DFT-HSE06 run on beta-N₄Si₃, Y_Si, using elemental reference phases for the atomic chemical potentials (remark: a hybrid suits this metal reservoir poorly; not checked against measurements) finished: formation energy at the VBM for charge state -3 = 15.78 eV